First-principles data

LiHoO2 (R-3m) was studied in HSE06, where its volume equals 12.2 Å³ per atom.